First-principles data

compound	symmetry	theory	result
Rb4TlCl5	I4/m	r2SCAN+rVV10	minimum Tl–Cl interatomic distance 3.22 angstrom; minimum Rb–Cl interatomic distance 3.24 angstrom
Sr2La2MgRuO8	P-1	DFT-HSE06	calculated band-gap energy 1.28 eV